DFT results

Within r²SCAN ΔSCF, an O atom (neighbours Ga at 1.88 Å (which has 4 O), Ga at 1.92 Å (4 O), Ga at 1.95 Å (5 O); 2.45 Å from the defect) at an O vacancy holding one H (charge -1; as H on metal; the missing O was bonded to 2 Ga and 1 Zn; nearest metals Ga at 1.3 Å, Ga at 1.7 Å, Zn at 2.1 Å, Ga at 3.0 Å and Ga at 3.5 Å) in amorphous indium gallium zinc oxide with an atomic ratio of In:Ga:Zn = 1:4:1 (remark: not checked against measurements; a learned potential made the glass; metals trap two of the electrons, and in HSE06 such forms are almost never as stable as charge +1; without the cell's charged background, about 0.2 eV higher per unit of positive charge) is found to have an O 1s BE shift vs. mean O BE of the defect-free film of 0.62 eV.
An O atom (bonded to 4 Hf at 2.11 to 2.36 Å; 2.3 Å from the defect's centre; 5.2 Å into the monoclinic HfO2 from the interface) at an O vacancy (charge +1; spin moment 1 μB; 5.9 Å into the monoclinic HfO2 from the interface) in a stack of monoclinic-phase (001) HfO2 on top of a-SiO2 was studied in PBEsol ΔSCF on HSE06 geometries (remark: atoms' shifts narrowly missed their lab check; one small model of the interface; the mean of any spin-split line), where its O 1s core-electron binding energy (CEBE) minus its mean inside the monoclinic HfO2 without the defect equals 0.74 eV.
Within LAK ΔSCF on r²SCAN geometries, an O atom (of a hydroxyl; neighbours Ga at 1.96 Å (which has 5 O), Ga at 1.97 Å (6 O), Ga at 2.33 Å (5 O); H at 0.966 Å; 0.97 Å from the defect) at interstitial H (charge -1; as a hydroxyl; nearest metals Ga at 2.5 Å, Ga at 2.6 Å, Ga at 2.9 Å, Ga at 3.2 Å and Ga at 3.2 Å) in amorphous Ga2O3 (remark: a learned potential made the glass; it may ionize in a larger cell; metals trap two of the electrons; without the cell's charged background, about 0.2 eV higher per unit of positive charge) is found to have an O 1s BE shift vs. mean O BE of the defect-free film of 1.16 eV.
An O atom (in C3H8O3V; bonded to C and V) of the adsorbed product of the step O-VO(OiPr)2* + H2O → O-VO(OH)(OiPr)* + iPrOH (earlier: VO(OiPr)3 binds at O-H and loses OiPr as iPrOH) on hydroxylated α-cristobalite SiO2(101) (single silanols, 4.9 OH/nm²) (surface concentration Γ = 0.61 nm⁻²) was studied in HSE06 ΔSCF on r²SCAN+rVV10 geometries (remark: not checked against measurements; the product may have lower forms), where its core-level O 1s binding-energy shift (relative to O bonded to C and V in gaseous VO(OiPr)3) equals 0.68 eV.
An O atom (bonded to 1 Al at 1.76 Å and 2 Zr at 2.00 to 2.39 Å; 2.1 Å from the defect's centre; 0.4 Å into the amorphous ZrO2 from the interface) at an O vacancy (charge +1; spin moment 1 μB; 0.5 Å into the amorphous Al2O3 from the interface) in a stack of all-amorphous ZrO2-on-Al2O3 stack was studied in r²SCAN ΔSCF on HSE06 geometries (remark: atoms' shifts narrowly missed their lab check; one small model of the interface; the mean of any spin-split line), where its O 1s XPS peak shift toward higher binding energy from the average position inside the amorphous ZrO2 before the defect is introduced equals 0.84 eV.
An O atom (neighbours Ga at 1.87 Å (which has 4 O), Zn at 1.90 Å (4 O), Zn at 2.03 Å (4 O); 3.64 Å from the defect) at an O vacancy (charge 0; the missing O was bonded to 1 Ga and 2 Zn; nearest metals Zn at 1.3 Å, Ga at 1.6 Å, Zn at 2.2 Å, Zn at 3.4 Å and Ga at 3.4 Å) in amorphous gallium zinc oxide with an atomic Ga:Zn ratio of 1:2 was studied in LAK ΔSCF on r²SCAN geometries (remark: not checked against measurements; a learned potential made the glass), where its O 1s BE shift vs. mean O BE of the defect-free film equals -0.70 eV.
Within r²SCAN ΔSCF, an O atom (neighbours Zn at 1.95 Å (which has 4 O), In at 2.09 Å (5 O), In at 2.16 Å (6 O), In at 2.23 Å (5 O); 2.56 Å from the defect) at an O vacancy holding one H (charge +1; as H on metal; the missing O was bonded to 3 In and 1 Zn; nearest metals Zn at 1.8 Å, In at 2.2 Å, In at 2.3 Å, In at 2.8 Å and In at 2.9 Å) in amorphous indium zinc oxide with an atomic In:Zn ratio of 1:1 (remark: not checked against measurements; a learned potential made the glass; without the cell's charged background, about 0.2 eV higher per unit of positive charge) is found to have an O 1s BE shift vs. mean O BE of the defect-free film of 0.20 eV.
Within r²SCAN ΔSCF on HSE06 geometries, an O atom (bonded to 3 Al at 1.78 to 1.85 Å; 3.2 Å from the defect's centre; 2.7 Å into the amorphous Al2O3 from the interface at the Si face (0001) of 4H-SiC) at an O vacancy (charge +2; 2.9 Å into the amorphous Al2O3 from the interface at the Si face (0001) of 4H-SiC) in a stack of Al2O3 on a 4H-SiC(0001) substrate (remark: atoms' shifts narrowly missed their lab check; one small model of the interface; includes a wider rearrangement of the stack; atoms move off their sites) is found to have an O 1s XPS peak shift toward higher binding energy from the average position inside the amorphous Al2O3 before the defect is introduced of -0.23 eV.
Within HSE06 ΔSCF, an O atom (bonded to 1 H at 1.00 Å and 2 Ga at 1.80 to 2.00 Å; bonded to the added H; 2.4 Å into the amorphous InGaZnO4 from the interface) at an O vacancy with added 2 H (charge +4; 1.9 Å into the amorphous InGaZnO4 from the interface) in a stack of all-amorphous Al2O3-on-InGaZnO4 stack (remark: atoms' shifts narrowly missed their lab check; one small model of the interface; includes a wider rearrangement of the stack; atoms move off their sites; the passivant doesn't stay bonded at the defect) is found to have an O 1s core-level shift (CLS) referenced to the same atom in the defect-free cell of 3.07 eV.
Within PBEsol ΔSCF on r²SCAN geometries, an O atom (bonded to 2 Hf at 2.01 to 2.18 Å and 1 Ta at 2.03 Å; 2.2 Å from the defect's centre; 2.1 Å into the amorphous HfO2 from the electrode's outer plane) at interstitial H (1.8 Å into the amorphous HfO2 from the electrode's outer plane) in a stack of amorphous HfO2 layer between (001)-oriented TaN electrodes with an additional 4.8 oxygen atoms per square nanometre (remark: atoms' shifts narrowly missed their lab check; one small model of the interface; the stack has a lower, rebuilt form; the shift's zero is unsure by a few tenths of an eV) is found to have an O 1s core-level shift relative to the mean binding energy 3 to 5.5 Å from the metal in defect-free amorphous HfO2 of -0.63 eV, an O 1s binding energy shift due to initial-state effects, taking as reference the mean line 3 to 5.5 Å from the metal in the defect-free amorphous HfO2 layer of -0.33 eV and a final-state contribution to the O 1s core-level shift relative to the average line 3 to 5.5 Å from the metal in defect-free amorphous HfO2 of -0.30 eV.
An O atom (neighbours Ga at 1.87 Å (which has 4 O), Zn at 1.95 Å (4 O), In at 2.07 Å (4 O); 3.2 Å from the defect) at an O vacancy (charge +2; the missing O was bonded to 1 In and 2 Ga; nearest metals In at 1.9 Å, Ga at 2.2 Å, Ga at 2.7 Å, Ga at 3.4 Å and Ga at 3.5 Å) in amorphous indium gallium zinc oxide with an atomic ratio of In:Ga:Zn = 3:2:1 was studied in HSE06 ΔSCF on r²SCAN geometries (remark: not checked against measurements; a learned potential made the glass; includes a lasting rearrangement of the glass; without the cell's charged background, about 0.2 eV higher per unit of positive charge), where its O 1s BE shift vs. mean O BE of the defect-free film equals 0.55 eV.
Within r²SCAN ΔSCF, an O atom (neighbours Ga at 1.87 Å (which has 4 O), Ga at 1.92 Å (4 O), Zn at 2.00 Å (4 O); 1.8 Å from the defect) at an O vacancy (charge +2; the missing O was bonded to 1 In, 1 Ga and 2 Zn; nearest metals Zn at 2.2 Å, Ga at 2.3 Å, Zn at 2.4 Å, In at 2.6 Å and Zn at 3.4 Å) in amorphous indium gallium zinc oxide with an atomic ratio of In:Ga:Zn = 2:1:3 (remark: not checked against measurements; a learned potential made the glass; without the cell's charged background, about 0.2 eV higher per unit of positive charge) is found to have an O 1s BE shift vs. mean O BE of the defect-free film of 0.43 eV.
Within r²SCAN ΔSCF, an O atom (neighbours In at 2.01 Å (which has 5 O), In at 2.05 Å (5 O), In at 2.09 Å (5 O); 2.54 Å from the defect) at an O vacancy with one H 2.9 Å away (charge -1; as H on metal; the missing O was bonded to 2 In, 1 Ga and 1 Zn; the metals nearest to the vacant site are In at 1.4 Å, Ga at 1.7 Å, In at 2.5 Å, Zn at 2.5 Å and In at 3.6 Å) in amorphous indium gallium zinc oxide with an atomic ratio of In:Ga:Zn = 3:1:1 (remark: not checked against measurements; a learned potential made the glass; metals trap two of the electrons, and in HSE06 such forms are almost never as stable as charge +1; without the cell's charged background, about 0.2 eV higher per unit of positive charge) is found to have an O 1s BE shift vs. mean O BE of the defect-free film of -0.62 eV.
An O atom (in a molecule with no bond to the surface; bonded to C and Hf; one of 4 alike) of intact adsorbed Hf(OtBu)4 on hydroxylated α-Al2O3(0001) slab carrying 15.3 bridging OH groups per square nanometer of surface (surface concentration Γ = 0.73 nm⁻²) was studied in PBEsol ΔSCF on r²SCAN+rVV10 geometries (remark: not checked against measurements), where its core-level O 1s binding-energy shift (relative to O bonded to C and Hf in gaseous Hf(OtBu)4) equals -0.61 eV.
An O atom (neighbours Ga at 1.83 Å (which has 4 O), Ga at 1.93 Å (4 O), Ga at 1.94 Å (5 O)) in amorphous indium gallium oxide with an atomic In:Ga ratio of 1:2 (melt-quench model no. 6, without defects) was studied in r²SCAN ΔSCF (remark: not checked against measurements; a learned potential made the glass), where its O 1s BE shift vs. mean O BE of the defect-free film equals 0.65 eV.
Within r²SCAN ΔSCF, an O atom (of a hydroxyl; neighbours Zn at 2.10 Å (which has 4 O), In at 2.25 Å (5 O), In at 2.28 Å (6 O); H at 0.973 Å; 0.97 Å from the defect) at interstitial H (charge -1; as a hydroxyl; nearest metals Zn at 2.3 Å, In at 2.6 Å, In at 2.6 Å, Zn at 2.9 Å and In at 3.0 Å) in amorphous indium gallium zinc oxide with an atomic ratio of In:Ga:Zn = 4:1:1 (remark: a learned potential made the glass; it may ionize in a larger cell; metals trap two of the electrons, and in HSE06 such forms are almost never as stable as charge +1; without the cell's charged background, about 0.2 eV higher per unit of positive charge) is found to have an O 1s BE shift vs. mean O BE of the defect-free film of 1.59 eV.
Within r²SCAN ΔSCF on r²SCAN+rVV10 geometries, an O atom (in a molecule with no bond to the surface; bonded to H and C; donating an H bond to O) of intact adsorbed 2,2,6,6-tetramethyl-3,5-heptanedione (enol) on NH2- and NH-covered beta-phase Si3N4(0001) (6.0 and 6.0 per nm², respectively) (surface concentration Γ = 0.67 nm⁻²) (remark: not checked against measurements) is found to have a core-level O 1s binding-energy shift (relative to O bonded to H and C in gaseous Hthd) of -0.67 eV, an initial-state part of the O 1s shift (relative to O bonded to H and C in gaseous Hthd) of 0.13 eV and a final-state (screening) part of the O 1s shift (relative to O bonded to H and C in gaseous Hthd) of -0.80 eV.
An O atom (neighbours In at 2.05 Å (which has 5 O), In at 2.09 Å (6 O), In at 2.10 Å (4 O); 2.18 Å from the defect) at an O vacancy (charge +2; the missing O was bonded to 4 In; nearest metals In at 2.2 Å, In at 2.4 Å, In at 2.7 Å, In at 2.8 Å and In at 3.5 Å) in amorphous indium gallium zinc oxide with an atomic ratio of In:Ga:Zn = 10:1:1 was studied in r²SCAN ΔSCF (remark: not checked against measurements; a learned potential made the glass; without the cell's charged background, about 0.2 eV higher per unit of positive charge), where its O 1s BE shift vs. mean O BE of the defect-free film equals 0.14 eV.
Within PBEsol ΔSCF on r²SCAN+rVV10 geometries, an O atom (bonded to C and Ru, and to Mo of the surface; one of 3 alike) of intact adsorbed Ru(acac)3 on bare Mo(110) (coverage 0.65 per nm²) (remark: not checked against measurements; partly dissociated, with a bond stretched by over 18%; at best metastable, as a reacted form is lower) is found to have an O 1s BE shift from O with 2 bonded H neighbors in H2O vapor (WF of the adsorbate-free surface added) of -3.38 eV.
Within PBEsol ΔSCF on HSE06 geometries, an O atom (bonded to 2 Si at 1.59 to 1.74 Å with an angle of 128°; 2.2 Å from the defect's centre; 4.0 Å into the amorphous SiO2 from the interface) at interstitial H (charge -1; 3.5 Å into the amorphous SiO2 from the interface) in a stack of model of the nitrided SiO2–4H-SiC(11-20) interface (remark: atoms' shifts narrowly missed their lab check; one small model of the interface) is found to have an O 1s XPS peak shift toward higher binding energy from the average position inside the amorphous SiO2 before the defect is introduced of -2.19 eV, an O 1s core-level shift in the initial-state approximation, relative to the average for atoms inside the amorphous SiO2 in the absence of the defect of -1.95 eV and an O 1s CLS, screening part (ref. mean line inside defect-free a-SiO2) of -0.24 eV.
Within PBEsol ΔSCF on HSE06 geometries, an O atom (bonded to 2 Hf at 1.89 to 2.06 Å with an angle of 132°; 3.4 Å from the defect's centre; 3.2 Å into the amorphous HfO2 from the SiO2/HfO2 interface nearest the channel's lower face) at interstitial H (charge -1; 3.7 Å into the amorphous HfO2 from the SiO2/HfO2 interface nearest the channel's lower face) in a stack of HfO2/SiO2/Si(110) (remark: atoms' shifts narrowly missed their lab check; one small model of the interface; includes a wider rearrangement of the stack) is found to have an O 1s core-level shift (CLS) referenced to the same atom in the defect-free cell of -0.04 eV, an initial-state O 1s binding energy shift relative to the same atom in the defect-free structure of 0.04 eV and a final-state contribution to the O 1s core-level shift relative to the same atom without the defect of -0.08 eV.
Within PBEsol ΔSCF on r²SCAN geometries, a P substitutional on Si complexed with a missing O atom (P_Si–v_O) in zircon-type ZrSiO4 (charge -3, atom: O with 1 P at 1.68 Å and 2 Zr at 2.16 to 2.36 Å, 1.5 Å from the defect) (remark: such values missed their lab check) is found to have an O 1s core-level binding energy shift from the defect-free crystal of -1.14 eV.
The O atom (of those within 4 Å) whose 1s level changes most at an O vacancy (charge +2) in amorphous indium gallium oxide with an atomic In:Ga ratio of 1:1 was studied in HSE06 ΔSCF on r²SCAN geometries (remark: not checked against measurements; a learned potential made the glass; without the cell's charged background, about 0.2 eV higher per unit of positive charge; some sites aren't minima in HSE06; some sites include a lasting rearrangement of the glass), where its average O 1s binding energy shift of 38 sites with respect to the O average in the defect-free film equals 0.34 eV, its shift in O 1s core-electron binding energy (ΔCEBE) from the O average of the film without defects, minimum of 38 sites equals -0.86 eV, its O 1s core-level binding energy shift relative to the O average in the defect-free film (maximum over 38 sites) equals 1.28 eV, its chemical shift of the O 1s binding energy with respect to its average in the defect-free film, averaged over the 10 O atoms bound to 2 In and 1 Ga equals 0.22 eV, its chemical shift of the O 1s binding energy with respect to its average in the defect-free film, averaged over the 3 O atoms bound to 2 In and 2 Ga equals 0.98 eV and its O 1s XPS binding-energy shift from the element's average in the defect-free film (mean over the 3 sites 3-fold coordinated by In) equals -0.13 eV.
Within HSE06 ΔSCF on r²SCAN geometries, an O atom (neighbours In at 2.12 Å (which has 6 O), In at 2.19 Å (5 O), In at 2.27 Å (6 O)) in amorphous indium zinc oxide with an atomic In:Zn ratio of 5:1 (melt-quench model no. 4, without defects) (remark: not checked against measurements; a learned potential made the glass) is found to have an O 1s BE shift vs. mean O BE of the defect-free film of -0.82 eV.
Within LAK ΔSCF on r²SCAN geometries, an O atom (neighbours Zn at 1.93 Å (which has 4 O), Zn at 1.98 Å (4 O), Zn at 2.03 Å (4 O), In at 2.25 Å (5 O)) in amorphous indium zinc oxide with an atomic In:Zn ratio of 1:3 (melt-quench model no. 7, without defects) (remark: not checked against measurements; a learned potential made the glass) is found to have an O 1s BE shift vs. mean O BE of the defect-free film of 0.46 eV.
An O atom (neighbours Zn at 1.94 Å (which has 4 O), Zn at 2.03 Å (3 O), In at 2.11 Å (5 O), Zn at 2.22 Å (5 O); 3.25 Å from the defect) at an O vacancy (charge 0; the missing O was bonded to 3 In and 2 Zn; nearest metals Zn at 1.6 Å, In at 1.9 Å, In at 2.4 Å, Zn at 2.4 Å and In at 2.7 Å) in amorphous indium zinc oxide with an atomic In:Zn ratio of 1:2 was studied in r²SCAN ΔSCF (remark: not checked against measurements; a learned potential made the glass; includes a lasting rearrangement of the glass), where its O 1s BE shift vs. mean O BE of the defect-free film equals -0.39 eV.
An O atom (bonded to 1 Si at 1.60 Å and 1 Hf at 2.05 Å with an angle of 99°; 4.5 Å from the defect's centre; 0.9 Å into the amorphous SiO2 from the interface) at an O vacancy (charge -2; 0.4 Å into the orthorhombic Hf0.5Zr0.5O2 from the interface) in a stack of o-phase Hf0.5Zr0.5O2(100) on an amorphous SiO2 layer was studied in HSE06 ΔSCF (remark: atoms' shifts narrowly missed their lab check; one small model of the interface; the alloy is an ordered stand-in; includes this model's interface dipole), where its O 1s XPS shift relative to the mean line of pristine orthorhombic Hf0.5Zr0.5O2 equals -0.93 eV.
Within r²SCAN ΔSCF on HSE06 geometries, an O atom (bonded to 2 Al at 1.74 to 1.76 Å and 1 Zn at 1.93 Å; bonded to the added Zn; 3.1 Å into the amorphous Al2O3 from the interface) at Zn on Al's site (charge -1; 2.1 Å into the amorphous Al2O3 from the interface) in a stack of all-amorphous Al2O3-on-InGaZn4O7 stack (remark: atoms' shifts narrowly missed their lab check; one small model of the interface) is found to have an O 1s XPS peak shift toward higher binding energy from the average position inside the amorphous Al2O3 before the defect is introduced of -0.16 eV.
An O atom (neighbours Zn at 1.93 Å (which has 2 O), Zn at 1.95 Å (4 O), Zn at 1.98 Å (4 O), Zn at 2.04 Å (4 O); 2.88 Å from the defect) at an O vacancy holding one H (charge -1; as H on metal; the missing O was bonded to 1 Ga and 3 Zn; nearest metals Zn at 1.5 Å, Ga at 1.7 Å, Zn at 2.0 Å, Zn at 2.3 Å and Ga at 3.4 Å) in amorphous indium gallium zinc oxide with an atomic ratio of In:Ga:Zn = 1:3:6 was studied in r²SCAN ΔSCF (remark: not checked against measurements; a learned potential made the glass; metals trap two of the electrons, and in HSE06 such forms are almost never as stable as charge +1; without the cell's charged background, about 0.2 eV higher per unit of positive charge), where its O 1s BE shift vs. mean O BE of the defect-free film equals -0.92 eV.
Within LAK ΔSCF on r²SCAN geometries, an O atom (neighbours Ga at 1.99 Å (which has 5 O), Zn at 2.00 Å (6 O), Zn at 2.04 Å (4 O), Ga at 2.05 Å (5 O)) in amorphous gallium zinc oxide with an atomic Ga:Zn ratio of 1:1 (melt-quench model no. 4, without defects) (remark: not checked against measurements; a learned potential made the glass) is found to have an O 1s BE shift vs. mean O BE of the defect-free film of -1.07 eV.
Within r²SCAN ΔSCF on HSE06 geometries, an O atom (bonded to 1 H at 0.97 Å and 3 In at 2.11 to 2.35 Å; bonded to the added H; 2.3 Å into the amorphous In2O3 from the interface) at an O vacancy with added NH (charge +5; spin moment 1 μB; 1.3 Å into the amorphous In2O3 from the interface) in a stack of amorphous HfO2 on amorphous In2O3 (remark: atoms' shifts narrowly missed their lab check; one small model of the interface; the mean of any spin-split line; includes a wider rearrangement of the stack; atoms move off their sites; the passivant doesn't stay bonded at the defect) is found to have an O 1s XPS peak shift toward higher binding energy from the average position inside the amorphous In2O3 before the defect is introduced of 2.44 eV.
An O atom (bonded to C, and to Hf of the surface) of intact adsorbed CF3COOH on monoclinic HfO2 (-111) surface after fluorination (18.3 × 10¹⁴ F atoms/cm²) (surface concentration Γ = 0.76 nm⁻²) was studied in HSE06 ΔSCF on r²SCAN+rVV10 geometries (remark: not checked against measurements; the surface is metastable, as it has a lower form; a bond of the surface opens), where its O 1s binding energy shift relative to O bonded to C in gas-phase CF3COOH equals 0.45 eV.